Calculated properties

Crystal, Symmetry, System, Theory, Remark, Result
amorphous In-Ga-Zn-O (In:Ga:Zn = 2:1:1), -, "In atom (bonded to 6 O; 3.96 Å from the defect) at interstitial H (charge +1; as a hydroxyl; nearest metals Zn at 2.5 Å, In at 2.6 Å, Zn at 2.7 Å, Ga at 2.9 Å and Zn at 2.9 Å)", DFT-r2SCAN, "such values missed their lab check, which had only other elements; a learned potential made the glass; includes a lasting rearrangement of the glass", quadrupole coupling C_Q of ¹¹⁵In 38 MHz; field-gradient asymmetry η 0.85
In3/Pt(111), -, "lowest-energy structure found, unreacted with the surface", r²SCAN+rVV10, this method missed its lab check; the program warned about an electronic state, binding energy per atom against isolated adatoms (positive if bound) -0.07 eV; energy to detach one atom as an isolated adatom -0.12 eV; binding energy per atom against free atoms (positive if bound) 4.10 eV
gas-phase ligand exchange CrO2Cl2 + CH3CH(CH3)OH → CrO2(CH3CH(CH3)O)Cl + HCl, -, -, ωB97X-D3(BJ), -, Cr-Cl distance (reacting bond in the first reactant) 2.11 Å; Cr-Cl Mayer bond order (reacting bond in the first reactant) 1.05; Hirshfeld charge on the Cr in the first reactant 0.70 e; H-O distance (reacting bond in the second reactant) 0.96 Å; H-O Mayer bond order (reacting bond in the second reactant) 0.98
c-Si, -, "Ga–Au defect pair (Ga_Si–Au_Si), charge -1, spin 1/2, about Cs symmetry, nucleus: Ga with 3 Si at 2.39 Å and 1 Au at 2.65 Å, part of the defect, 3.89 Å from the atom with the most spin", DD-PBE0 on HSE06 geometries, -, net spin on the atom (in its Voronoi cell) 0.011 electrons
a free-standing (110) film of 6 cation layers cut from rutile (P42/mnm) TiO2, -, "2×1 cell, bare, doped with 1 Mg for Ti and 1 O vacancy per 38 Å² cell, dopants in the middle layers", r²SCAN+rVV10, not checked against measurements; the k-mesh can miss a band edge, ionisation energy (face with the higher vacuum level) 7.75 eV; ionisation energy (face with the lower vacuum level) 7.40 eV; electron affinity (face with the higher vacuum level) 5.63 eV; electron affinity (face with the lower vacuum level) 5.28 eV; computed band gap (counting any surface states) 2.1 eV
a-In-Ga-O (cation ratio In:Ga = 2:1), -, "O atom (bonded to 3 In and 1 Ga at 2.06 to 2.24 Å), undefected host, quenched structure no. 4", HSE06 on r²SCAN geometries, such values missed their lab check; a learned potential made the glass, quadrupole coupling C_Q of ¹⁷O -2.06 MHz
"borosilicate glass (Si30B8O72 model, Si:B = 15:4)", -, "one H2O molecule, at one cell's bottleneck, in a ring of 8 Si, 2 B and 10 O atoms, centred 2.21 Å from the nearest atom of the undisturbed glass, closest contact H to O 1.86 Å, at the transition state", r²SCAN+rVV10, the glass is a bond-switching model; a lower path may be missing, harmonic wavenumber of the guest with the glass held still (highest mode) 3870 cm-1; harmonic wavenumber of the guest with the glass held still (2nd highest mode) 3760 cm-1; harmonic wavenumber of the guest with the glass held still (3rd highest mode) 1590 cm-1; harmonic wavenumber of the guest with the glass held still (4th highest mode) 500 cm-1; harmonic wavenumber of the guest with the glass held still (5th highest mode) 400 cm-1; harmonic wavenumber of the guest with the glass held still (6th highest mode) 310 cm-1
B4C, #8, "Se atom occupying a C lattice site, substitutional site 2a, coordination number 6 with B ligands, mean bond length at the site 1.74 Å", r²SCAN with HSE06 band edges, the host's gap may be too narrow, transition level above valence band (+2/0) 2.06 eV; transition level below conduction band (+2/0) 1.74 eV; transition level above valence band (0/-2) 3.27 eV; transition level below conduction band (0/-2) 0.53 eV
InAlP2, P-4m2, Sr on Al's site, r²SCAN with HSE06 band edges, this method missed its lab check, highest stable charge 0.00 e; lowest stable charge -1 e
"aqueous conversion of [Pb(HSO4)(H2O)6]⁺ (pentagonal bipyramidal, singlet, ligand bound by 1 sulfuryl O, protonated at sulfuryl O) to [Pb(HSO4)(H2O)5]⁺ (octahedral, singlet, ligand bound by 1 sulfuryl O, protonated at sulfuryl O)", -, "balanced by liquid water; ligand, in any protonation state: sulfate", ωB97M-V/SMD//B3LYP-D4 with 12 explicit outer waters and a learned potential's vibrations, not checked against measurements; unsure by about 10 kJ/mol, standard Gibbs energy change at 25 °C 10.0 kJ/mol
TaC, Fm-3m, Sn on Ta's site, PBEsol on r²SCAN geometries, not checked against measurements, solution energy (against bulk Sn and bulk Ta) 5.69 eV
wurtzite ZnO, P63mc, "Ag on Zn's site next to N on O's site, charge +2, C1 but nearly Cs symmetry, local vibrational mode: the only one, mainly a stretch of O-N", HSE06 at r²SCAN's lattice, "its lab check passed, but had no case like this", harmonic wavenumber 1461 cm-1
the aqueous cleavage of the Si-O bond of SiH2(SiH3)-OH (a cluster model of silicon) by water (helped by H3PO4), -, "3 further explicit waters, etchant at 1 mol/L, associative path", B3LYP-D4/C-PCM, this method missed its lab check, Gibbs energy rise at 25 °C (between the two points that set ωB97M-V's barrier) 59.3 kJ/mol
rutile SnO2, #136, "Hg atom occupying a Sn lattice site, spin-1/2 defect with charge -1, near-C_2h configuration", DD-PBE0 on HSE06 geometries, -, net spin on all the Hg atoms 0.28 electrons; net spin on all the O atoms 0.71 electrons; net spin on all the Sn atoms 0.00 electrons
HfZrO4, #7, "Ta–Sr defect pair (Ta_Hf–Sr_Hf), polar orthorhombic phase, alternating Hf/Zr (001) layers, charge state 0, S = 1/2, approximately C1 symmetry", PBEsol on HSE06 geometries, this charge is never the stable one, net spin on all the Hf atoms -0.01 electrons; net spin on all the O atoms 0.99 electrons; net spin on all the Sr atoms 0.02 electrons; net spin on all the Ta atoms 0.00 electrons; net spin on all the Zr atoms 0.00 electrons
bilayer of a-HfO2 on top of a-SiO2, -, Si atom (bonded to 4 O at 1.59 to 1.70 Å; 2.7 Å from the defect's centre; 1.6 Å into the amorphous SiO2 from the interface) at an O vacancy with added 2 H (charge +4; 0.3 Å into the amorphous HfO2 from the interface) in a stack, r²SCAN ΔSCF on HSE06 geometries, atoms' shifts narrowly missed their lab check; one small model of the interface; includes a wider rearrangement of the stack; an unsure alignment; the passivant doesn't stay bonded at the defect; the frozen core made Si's shifts 12% too large in test molecules, core-level Si 2p binding-energy shift (relative to the mean line inside the amorphous SiO2 without the defect) 1.94 eV
SiO2 on Si(001) (model 2), -, "Si dangling bond (backed by three Si, a model of the Pb1 centre) near the interface, 1.1 Å into the Si from interface 2, total charge 0, reaction: Si• + H2O → Si-OH + H", r²SCAN+rVV10, "one path at one site in one model; the released atom ends up bonded, not free; not checked against measurements", forward barrier 0.83 eV; reverse barrier 0.70 eV; reaction energy (final less initial state) 0.12 eV
amorphous In-Ga-Zn-O (In:Ga:Zn = 5:1:6), -, "Zn atom (bonded to 4 O; 3.32 Å from the defect) (the higher in coupling of 2 such) at an O vacancy holding one H (charge -1; as H on metal; the missing O was bonded to 2 In and 1 Ga; nearest metals Ga at 1.6 Å, In at 1.7 Å, In at 2.4 Å, Zn at 3.3 Å and Zn at 3.7 Å)", HSE06 on r²SCAN geometries, "such values missed their lab check; a learned potential made the glass; it may ionize in a larger cell; metals trap two of the electrons, and in HSE06 such forms are almost never as stable as charge +1", quadrupole coupling C_Q of ⁶⁷Zn 30.0 MHz
reaction Mo(N(CH3)2)4* → Mo(N(CH3)2)3* + N(CH3)2* on Mo(321) precovered with 3.0 N(CH3)2 per nm², -, cell cross-section 1.67 nm^2, harmonic transition-state theory on optB88-vdW//rev-vdW-DF2, "the same calculation in rev-vdW-DF2 missed its lab check on clean surfaces' barriers; may be too fast, as any rise to the separated fragments isn't counted", "log10 of the forward rate constant in s⁻¹ (200 °C) 9.9; log10 of the forward rate constant in s⁻¹ (300 °C) 10.5; log10 of the forward rate constant in s⁻¹ (400 °C) 10.9; log10 of the reaction probability per collision from the gas (300 °C, if the layer doesn't block it) 0.0"
clean Ir(100) surface after uptake of 13.6 N atoms/nm², -, "removal of one surface atom as Ir(g), 1.18 nm^2 surface supercell", rev-vdW-DF2//r²SCAN+rVV10, "not checked against measurements; a rebuilt layer, which a real surface needn't reach; an upper bound", "removal energy (at the easiest site found, with any ligands taken from the surface) 8.94 eV"
HfB2, #191, Al atom occupying a Hf lattice site, DFT-r2SCAN, -, Bader charge of Al 2.34 e; magnetic moment of Al 0 μB; relaxation volume -3.7 Å³; shortest Al-B distance 2.48 Å; shortest Al-Hf distance 3.11 Å
a-Ga-Zn-O (cation ratio Ga:Zn = 5:1), -, "Ga atom (with a share of the trapped electrons; neighbours O at 1.84, 1.86 and 1.89 Å; nearest metal Ga at 2.83 Å; 1.71 Å from the defect) at an O vacancy (charge 0; the missing O was bonded to 2 Ga and 1 Zn; nearest metals Zn at 1.6 Å, Ga at 1.7 Å, Ga at 1.7 Å, Ga at 3.2 Å and Ga at 3.7 Å)", HSE06 ΔSCF on r²SCAN geometries, not checked against measurements; a learned potential made the glass, core-level Ga 2p binding-energy shift (relative to its element's mean in the defect-free film) 0.02 eV
"C54-type TiSi2(001), clean and reconstructed, after N adsorption at 0.6 nm⁻²", -, "removal of one surface atom as Ti(g), 1.57 nm^2 surface supercell", rev-vdW-DF2//r²SCAN+rVV10, "not checked against measurements; a rebuilt layer, which a real surface needn't reach; an upper bound", "removal energy (at the easiest site found, with any ligands taken from the surface) 7.09 eV"
(111)-oriented bixbyite In2O3 with a bare surface, -, "Cl atom (bonded to 2 In of the surface) of reacted TaCl5 (split into Cl4Ta (on In and O) and Cl (on In)), adsorption density 0.56 nm⁻²", HSE06 ΔSCF on r²SCAN+rVV10 geometries, "its lab check passed, but had no case like this; other products may be lower", "core-level Cl 2p3/2 binding energy (from the vacuum level of the adsorbate-free surface, calibrated to one measured line) 203.37 eV"
a-In-Zn-O (cation ratio In:Zn = 1:2), -, "O atom (bonded to 1 In and 3 Zn; 2.55 Å from the defect) at interstitial H (charge -1; as H on metal; nearest metals Zn at 1.6 Å, In at 1.8 Å, Zn at 2.3 Å, Zn at 3.3 Å and In at 3.4 Å)", DFT-r2SCAN, "not checked against measurements; a learned potential made the glass; usually not the lowest form at this charge; without the cell's charged background, about 0.2 eV higher per unit of positive charge; with the core hole its sign may differ", initial-state O 1s binding-energy shift (relative to its element's mean in the defect-free film) 0.01 eV; initial-state O 1s binding-energy shift (relative to the same atom without the defect) 0.08 eV
a free-standing (001) film of 6 cation layers cut from antipolar orthorhombic (Pbca) Hf0.5Zr0.5O2, -, "indexed on a 10.0 × 5.2 × 5.1 Å cell, Hf and Zr in alternate planes, bare, doped with 2 La for Hf and 1 O vacancy per 53 Å² cell, dopants in the second cation layer", one-shot HSE06 on r²SCAN+rVV10 orbitals and geometries, the same calculation in r2SCAN+rVV10 missed its lab check; the doped film is only metastable with the dopants in the middle, segregation energy from the film's middle (negative if favorable) -0.776 eV per La
Pt2Si, I4/mmm, "free-standing 0.2 nm thick (112) film, 1 atomic layer", PBEsol on rescaled r²SCAN geometries, this method missed its lab check on elements' work functions, work function 5.75 eV
h-BN, P63/mmc, "C on B's site next to a vacancy of N, at the measured lattice, charge -2, atom: C with 2 B at 1.48 to 1.55 Å and 1 N at 1.85 Å, part of the defect", HSE06 ΔSCF on r²SCAN geometries, such values missed their lab check, core-level C 1s binding-energy shift (relative to C on N's site at charge -1) 2.01 eV
"BCl3 adsorbed on fluorinated α-Al2O3(1-102), with 8.2 terminal F and 8.2 bridging F per nm²", -, "coverage 0.82 per nm², intact", rev-vdW-DF2//r²SCAN+rVV10, "not checked against measurements; the surface is metastable, as it has a lower form; a bond of the surface opens", adsorption energy (negative if bound) -0.55 eV
anion-doped polar o-Hf0.5Zr0.5O2 with 3.12% of the anion sites occupied by C and 3.12% of the O sites vacant as charge compensation, -, "zero external stress, one Hf16Zr16C2O60 SQS supercell, one domain, index 1 for the long axis and 3 for the polar axis, pointing along P relative to fluorite", r²SCAN+rVV10, not checked against measurements, elastic constant C11 373 GPa; elastic constant C22 410 GPa; elastic constant C33 408 GPa; elastic constant C23 139 GPa; elastic constant C13 119 GPa; elastic constant C12 147 GPa
InAl3P4, #215, "Bi atom occupying an In lattice site, atomically ordered alloy, each species in equilibrium with its pure elemental phase", DFT-HSE06, not checked against measurements, formation energy with Fermi level in mid gap 2.38 eV; most stable charge with Fermi level in mid gap 1 e; formation energy with Fermi level at valence band top (charge +2) 0.46 eV; formation energy with Fermi level at valence band top (charge +1) 1.18 eV; formation energy with Fermi level at valence band top (charge 0) 2.43 eV
"slab model of the orthorhombic Pca21 HfO2 (001) surface (free-standing, 6 cation layers)", -, "polar axis c, 1×2 cell, with 2 × (OH⁻ added on the positive face and H⁺ added on the negative face), doped with 1 Y for Hf and 1 interstitial H per 52 Å² cell, dopants in the middle layers", r²SCAN+rVV10, not checked against measurements, mean effective coordination number of Y 5.7; shortest distance from Y to H 3.78 Å